Simulation summary

compound  theory  magnetic moment [μ_B/atom]
orthorhombic perovskite calcium ruthenium trioxide  HSE06 hybrid DFT  0.40